α-cristobalite SiO2(101) at a single-silanol coverage of 4.9 groups/nm², etch step (*O)3Si(OCH3) + HCl(g) → (*O)3SiCl + CH3OH(g) (HCl replacing OCH3), in-plane cell area of 1.63 nm²; RPBE//r2SCAN+rVV10 (remark: not checked against measurements); reactant adsorption energy (negative if bound): -0.12 eV; ΣE(isolated products) − ΣE(isolated reactants): 0.06 eV; ΔE (separated reactants → adsorbed products): 0.22 eV; desorption energy of the gas-phase product: -0.16 eV